Computed values

Formula  Space group  Case  Method  Calculated bandgap [eV]
ZrNH  F4̄3m  -  r²SCAN  2.10
Sb₂Sc₂Se₃Te₃  R3m  -0.5% (0001) biaxial strain  HSE06+D3  0.84
BaRhSi  P213  -1% biaxial strain in the (110) plane  rMS-RPBEl  0.00
Ta3VC4  Pm-3m  +1.6% uniaxial strain along [001]  r²SCAN  0.00